Calculated properties

crystal; space group; functional; remark; result
Hg2Mn4S5Se; P3m1; PET-OMat-S (machine-learned potential); -; "shear modulus (Hill average) 16.00 GPa; Young's modulus (Hill average) 43.74 GPa; elastic constant C11 74.92 GPa; elastic constant C12 44.18 GPa; elastic constant C13 41.91 GPa; elastic constant C33 86.13 GPa"
Fe3Co4Sn2 intermetallic; P-3m1; SevenNet-l3i5 (machine-learned potential); without LO-TO splitting; highest zone-center phonon frequency 212 cm-1